{"formula": "hydroxylated (101) face of α-cristobalite SiO2 with 4.9 OH nm⁻² present as single silanols", "case": "band of the O-H stretch of weakly hydrogen-bonded OH bonded to Si (one mode per cell) at the reacting site before the step Si-O-H* + HfCl4 → Si-O-HfCl3* + HCl (earlier: SiCl4 binds at O-H and loses Cl as HCl, then H2O replaces the grafted group's Cl with OH, releasing HCl (three times)), 1.6 nm² cell", "xc": "DFT-PBEsol", "remark": "such values missed their lab check in r2SCAN+rVV10", "band position (harmonic approximation) [cm^-1]": 3628}